DFT results

At the r2SCAN level, the (101) Co1 Pt1 Zr4 surface (P4/mcc) (8.3 Å thick film) shows a calculated band gap of 0.00 eV.
At the r2SCAN level, Hg on the Ga site (next to 3 P and 1 Sb) in Al2 Ga2 P3 Sb1 (Pm) (1/8 substitution) shows a substitution energy E_sub of 1.67 eV.